Calculated properties

| Formula | System | Theory | Length of the breaking Zr–Cl bond [Å] | Mayer bond index of the breaking Zr···Cl bond | Length of the breaking H–O bond [Å] | Mayer bond index of the breaking H···O bond | Distance between the Zr and O atoms of the bond being made [Å] | Mayer bond index for the forming Zr-O bond |
|---|---|---|---|---|---|---|---|---|
| saddle point of the gas-phase ZrCl₄ + CH₃C(O)OH → Zr(CH₃C(O)O)Cl₃ + HCl protolysis step | reaction path with 2S+1 = 1 | ωB97X-D3(BJ) | 2.77 | 0.39 | 1.60 | 0.12 | 2.08 | 0.82 |